First-principles data

## cubic Rb2Cd2Be3F12 (rubidium cadmium beryllium fluoride) in P2_13
DFT (r2SCAN) results
mean electron effective mass: 0.66 m_e

## tetragonal intermetallic LaCuGa3 in I-4m2
DFT (r2SCAN) results
interband ε2 (3 eV): 16
interband ε2 (5 eV): 8.9

## hexagonal PaHBr2 in P6_3/mmc
r2SCAN+rVV10 results
net magnetic moment: 0.50 μB/atom

## cubic intermetallic W3Cr in Fm-3m
DFT (r2SCAN) results
magnetisation: 0.046 T
spin polarisation at Fermi level: -23 %

## trigonal intermetallic CoNi2Cu2 in P-3m1
DFT (r2SCAN) results
shear modulus: 79.7 GPa
Young's modulus: 211 GPa
Poisson ratio: 0.32
density: 9.24 g/cm³
hydrostatic bulk modulus: 196 GPa
universal anisotropy index: 0.87

## monoclinic LiYAs2O7 in C2
r2SCAN shifted to the HSE06 gap results
refractive index at long wavelengths: 1.70
electronic permittivity: 2.90
refractive index at 589 nm: 1.72
birefringence at long wavelengths: 0.025
birefringence at 589 nm: 0.024
Abbe number: 53

## Y4GeAs2S in P2/m
DFT (r2SCAN) results
colour CIELAB (L*): 65
colour CIELAB (a*): 0.00
colour CIELAB (b*): 0.00
colour CIELAB (C*): 0.00

## tetragonal intermetallic Y5Ir4In in P4/mmm
DFT (r2SCAN) results
permittivity at 633 nm (ε1): -5.3
permittivity at 633 nm (ε2): 12

## C5H8BrCuF2NO2 in P21/m
r2SCAN+rVV10 results
field gradient Vzz (N): -5.69 ×10²¹ V/m²
field gradient's asymmetry (N): 0.12
quadrupole coupling size (N): 2.81 MHz
highest NQR line (N): 2.19 MHz
field gradient Vzz (Cu): 21.3 ×10²¹ V/m²
field gradient's asymmetry (Cu): 0.51

## tetragonal Ba2CuRuO6 (barium copper ruthenium oxide) in I4/mmm
r2SCAN+U results
largest spin moment within a sphere: 1.06 μB

## tetragonal intermetallic LaCo4Sn6 in I-42m
DFT (r2SCAN) results
electrons per atom (filled shells, La 5d): 2.4
band centre from the Fermi level (filled shells, La 5d): -3.10 eV
electrons per atom (filled shells, La 4f): 0.2
band centre from the Fermi level (filled shells, La 4f): -1.79 eV
electrons per atom (filled shells, Co 3d): 8.1
band centre from the Fermi level (filled shells, Co 3d): -1.83 eV

## orthorhombic V3SiB4 in Pmmm
DFT (r2SCAN) results
states at the Fermi level: 0.42 per eV per atom

## Ti2Ni2IrCuAl2 in P-4m2
DFT (r2SCAN) results
remark: metallic, and in good metals electrons carry most of the heat
bulk over shear modulus: 3.63
longitudinal sound speed: 5.55 km/s
transverse sound speed: 2.49 km/s
mean sound speed: 2.81 km/s
Debye temperature: 354 K
minimum lattice thermal conductivity: 1.0 W/(m K)

## monoclinic CdGaBrCl4 in C2/m
r2SCAN+rVV10 results
electron mass (along b): 0.41 m_e
electron mass (at 2° from a): 0.48 m_e
electron mass (at 2° from the normal to the ab plane): 0.99 m_e

## Cs3Sb2Br9 in P-3m1
r2SCAN+rVV10 shifted to the HSE06 gap results
calculated onset above band gap: 0.05 eV
onset of direct absorption at 10 per μm: 2.74 eV
direct absorption at 589 nm: 0.00 per μm
efficiency of an ideal solar cell 0.5 μm thick by direct absorption: 13.3 %

## tetragonal RuBiAsO in P4/nmm
DFT (r2SCAN) results
electrons per atom (filled shells, Ru 4d): 7.5
band centre from the Fermi level (filled shells, Ru 4d): -2.28 eV
electrons per atom (filled shells, Bi 6s): 1.8
band centre from the Fermi level (filled shells, Bi 6s): -10.65 eV
electrons per atom (filled shells, Bi 6p): 1.6
band centre from the Fermi level (filled shells, Bi 6p): -5.21 eV